r2SCAN run on amorphous InGaZnO4 of low density (5.53 g/cm³), Ga atom (bonded to 3 O and 1 H; to 4 O without the defect; 1.70 Å from the defect) at an O vacancy holding one H (charge -1; as H on metal; the missing O was bonded to 1 Ga and 2 Zn; nearest metals Zn at 1.8 Å, Zn at 2.5 Å, Ga at 2.7 Å, Zn at 3.4 Å and Ga at 3.8 Å) (remark: such values missed their lab check; a learned potential made the glass; metals trap two of the electrons, and in HSE06 such forms are almost never as stable as charge +1) finished: nuclear quadrupole coupling constant C_Q of ⁷¹Ga = 19.8 MHz, ηQ = 0.53